Within MACE-MPA-0 (machine-learned potential), CLuRh$_{3}$ in Pm$\bar{3}$m is found to have a volume of 14.1 Å3/atom.
KLiO$_{6}$Ta$_{2}$ in R3 was studied in PBEsol, where its average electron effective mass equals 1.12 m_0.
Within PET-OMat-S (machine-learned potential), RbPbI2Br in Pmmm (started as P21/m) is found to have a total energy with respect to the Pmmm structure of 0.00 meV atom⁻¹.
KAs4O6Cl in P6/mmm was studied in HSE06@PBE, where its calculated minimum direct band gap equals 4.476 eV.
Within LDA, Ga$_{5}$InN$_{6}$ in P$\bar{3}$m1 (lattice parameters set to Sc$_{5}$InN$_{6}$ values) is found to have a calculated VBM–CBM gap of 0.00 eV.
Ru5Ir3Ag2 in Cmmm was studied in r²SCAN, where its average DOS within approximately ±0.2 eV of the Fermi level equals 0.990 states/eV per atom, its spin polarization near the Fermi level equals -8.03 % and its maximum spin magnetic moment on a single atom equals 1.312 Bohr magnetons.
Within PBE, HfNiSi$_{2}$V in I$\bar{4}$m2 is found to have an average DOS within approximately ±0.2 eV of the Fermi level of 0.915 states/eV per atom.
ordered Ta$_{0.5}$Nb$_{0.5}$C in R$\bar{3}$m (lattice parameters set to HfNbC$_{2}$ values) was studied in PBE, where its average nearest-neighbour interatomic distance equals 2.276 Å and its average distance from the Ta site to its 6 nearest neighbors equals 2.270 Å.